Computed values

monoclinic Al$_{3}$Cu$_{2}$La$_{2}$ in #12 by r2SCAN → number of 5d electrons per lanthanum atom in filled states 2.3, occupied La 5d band centre relative to E$_{F}$ -1.70 eV, number of 4f electrons per lanthanum atom in filled states 0.1, occupied La 4f band centre relative to E$_{F}$ -1.44 eV, number of 3d electrons per copper atom in filled states 9.7, occupied Cu 3d band centre relative to E$_{F}$ -3.58 eV
triclinic C$_{14}$H$_{13}$N$_{3}$O$_{4}$S$_{2}$ in #2 by r2SCAN+rVV10 → number of 2p electrons per nitrogen atom in filled states 3.5, occupied N 2p band centre relative to the VBM -5.14 eV, number of 3p electrons per sulfur atom in filled states 2.6, occupied S 3p band centre relative to the VBM -4.84 eV
hexagonal Rh$_{6}$LaGe$_{4}$ in #187 by r2SCAN → number of 5d electrons per lanthanum atom in filled states 2.1, occupied La 5d band centre relative to E$_{F}$ -3.00 eV, number of 4f electrons per lanthanum atom in filled states 0.2, occupied La 4f band centre relative to E$_{F}$ -1.91 eV, number of 4d electrons per rhodium atom in filled states 8.4, occupied Rh 4d band centre relative to E$_{F}$ -2.63 eV
C11H8Fe2O7S2 in P-1 by r2SCAN+rVV10 → number of 3d electrons per iron atom in filled states 6.9, occupied Fe 3d band centre relative to the VBM -1.69 eV, number of 1s electrons per hydrogen atom in filled states 0.7, occupied H 1s band centre relative to the VBM -5.21 eV, number of 2p electrons per carbon atom in filled states 2.5, occupied C 2p band centre relative to the VBM -5.35 eV
trigonal In$_{2}$Mg$_{2}$LaCa in #164 by r2SCAN → number of 5p electrons per indium atom in filled states 3.2, occupied In 5p band centre relative to E$_{F}$ -1.49 eV
Ta4AuSiC2 in P-6m2 by r2SCAN → number of 2p electrons per carbon atom in filled states 3.3, occupied C 2p band centre relative to E$_{F}$ -5.18 eV
skutterudite Ru4EuP12 by r2SCAN → number of 5d electrons per europium atom in filled states 1.9, number of 4f electrons per europium atom in filled states 6.8, occupied Eu 4f band centre relative to E$_{F}$ -0.43 eV, number of 4d electrons per ruthenium atom in filled states 7.4, occupied Ru 4d band centre relative to E$_{F}$ -2.13 eV, number of 3p electrons per phosphorus atom in filled states 3.3
tetragonal Al$_{5}$Pd$_{4}$Hf in #123 by r2SCAN → number of 5d electrons per hafnium atom in filled states 3.2, occupied Hf 5d band centre relative to E$_{F}$ -1.90 eV, number of 4d electrons per palladium atom in filled states 9.4, occupied Pd 4d band centre relative to E$_{F}$ -4.11 eV, number of 3p electrons per aluminum atom in filled states 2.2, occupied Al 3p band centre relative to E$_{F}$ -4.02 eV